Calculated properties

At the r2SCAN level, MgS (P63mc, No. 186) shows a density of 2.06 g/cm3, a formation energy with respect to competing phases of 27 meV per atom and a cohesive energy (E_coh) of 3.98 eV/atom. In the lab, MgS (Fm-3m) shows a cohesive energy of 739 kJ/mol (heats of formation). In the lab, MgS (NaCl type, Fm-3m) shows a density of 2.66 g/cm³.

At the r2SCAN level, RbIr4P3 (P4/mmm, No. 123) shows a density of 10.66 g/cm3, a formation energy with respect to competing phases of 76 meV per atom, a cohesive energy (E_coh) of 5.50 eV/atom and a DOS(EF) of 0.49 per eV per atom.

At the r2SCAN level, MoH2 (P63mc) shows a density of 7.79 g/cm3, a formation energy with respect to competing phases of 66 meV per atom and a DOS(EF) of 0.27 per eV per atom.

At the r2SCAN level, Tl2CdSnSe4 (I-42m, No. 121) shows a density of 6.87 g/cm3, a formation energy with respect to competing phases of -11 meV per atom and a cohesive energy (E_coh) of 2.90 eV/atom. In experiments on Tl2CdSnSe4 (I-42m), the density is 7.144 g/cm³ (α, tetragonal, from X-ray lattice parameters).

At the r2SCAN level, Cs3ScV2O8 (P-3m1, No. 164) shows a density of 4.43 g/cm3, a formation energy with respect to competing phases of -5 meV per atom and a cohesive energy (E_coh) of 5.48 eV/atom.

At the r2SCAN level, NaPd (P-6m2, No. 187) shows a density of 6.27 g/cm3, a cohesive energy (E_coh) of 2.65 eV/atom and a DOS(EF) of 0.297 per eV per atom.

According to r²SCAN+rVV10, K2GaAlTe4 (I-42m, No. 121) has a density of 4.00 g/cm3, a formation energy with respect to competing phases of 112 meV per atom and a cohesive energy (E_coh) of 3.11 eV/atom.

According to r²SCAN+rVV10, LiBeBN2 (Pmma) has a density of 2.16 g/cm3 and a cohesive energy (E_coh) of 5.43 eV/atom.

According to r2SCAN, Li3WO3N (Pmn21, No. 31) has a density of 4.97 g/cm3, a formation energy with respect to competing phases of 2 meV per atom and a cohesive energy (E_coh) of 5.24 eV/atom.

At the r²SCAN+rVV10 level, SrScSbTe (P4/mmm, No. 123) shows a density of 5.15 g/cm3, a formation energy with respect to competing phases of 252 meV per atom, a cohesive energy (E_coh) of 4.20 eV/atom and a DOS(EF) of 0.03 per eV per atom.

According to PBEsol, LiNiSb (F-43m) has a density of 6.28 g/cm3 and a DOS(EF) of 0.55 per eV per atom.

According to r2SCAN, Li2Pb (I4/mmm, No. 139) has a density of 6.17 g/cm3, a cohesive energy (E_coh) of 2.36 eV/atom and a DOS(EF) of 0.256 per eV per atom.